Q: What does DFT (PBEsol) give for the (001) surface of Sr3SiO (Pnma) (7.0 Å film)?
A: The ionization potential is 1.98 eV.

Task: estimate the GAM result for a sheet of monoclinic ordered Sb₂SSe₀.₅Te₁.₅ (Cm, #8) (thickness of 3 layers) (remark: doubtful).
Answer: work function 5.88 eV

Task: estimate the DFT (PBEsol) result for tetragonal Ti₃Co₂Al(110) surface (P4/mmm, #123) (6.0 Å thin film).
Answer: surface energy 1.96 J/m²

Q: What does rVV10 give for Bi substituting for Sn in PbSnS3 (Pnma) (1 in 8) (remark: doubtful: the moment doesn't fit the electron count, so bands are partly filled on this k-mesh)?
A: The net spin moment of the cell is 0.583 μB and the largest spin moment on one atom is 0.067 μB.

Task: estimate the r2SCAN meta-GGA result for trigonal Au₃CuIn₂Sn₆ (P3̄m1, #164).
Answer: formation energy -0.03 eV per atom

Q: What does BEEF-vdW give for the neutral In vacancy (site 3 of 4) in tetragonal La₃PdIn₁₁ (P4/mmm, #123) (simulation box of 30 atoms)?
A: The density of states within about 0.4 eV of the Fermi level is 0.508 states/eV per atom.

Q: What does r²SCAN+rVV10 give for a sheet of CdAt2 (R-3m) (1 layer)?
A: The ionization potential is 6.04 eV.

Q: What does r2SCAN meta-GGA give for hexagonal HfPo(101̄0) surface (P6₃/mmc, #194) (12.8 Å thin film)?
A: The surface energy is -0.09 J/m².

Q: What does PBEsol+DMFT give for the (001) surface of CrRh2Te4 (C2/m) (11.8 Å film)?
A: The largest lasting moment of a d shell in the paramagnet is 3.158 μB and the largest instantaneous moment of a d shell is 3.445 μB.

Q: What does HSEsol give for a sheet of rhombohedral CaZnAsCl (R3̄m, #166) (1L)?
A: The theoretical band gap is 1.74 eV.

Task: estimate the HSE06 hybrid DFT result for the (010) surface of CsClF2 (C2/m) (12.1 Å film).
Answer: theoretical band gap 5.43 eV

Q: What does DFT (PBEsol) give for a C-for-N substitution in tetragonal RaHN (I4mm, #107) (1-in-8 replacement) (remark: doubtful: the cell isn't fully relaxed)?
A: The net spin moment of the cell is 1 μB and the largest spin moment on one atom is 0.327 μB.